Simulation summary

intermediate in the aqueous cleavage of the Ge-Ge bond of Ge(GeH3)3-GeH3 (a cluster model of germanium) by HF with H3O⁺, 3 further explicit waters, etchant at 1 mol/L, its parts already together, dissociative path; at this point: with the bond broken and nothing in its place; ωB97M-V/SMD//B3LYP-D4; Wiberg bond index of the Ge–Ge bond to the leaving group 0.18; intrinsic atomic orbital (IAO) charge on the Ge center 0.21 e; intrinsic atomic orbital (IAO) charge of the departing germanium 0.63 e